DFT results

At the r2SCAN level, half-Heusler NiSiTi shows a CBM effective mass of 0.91 m0.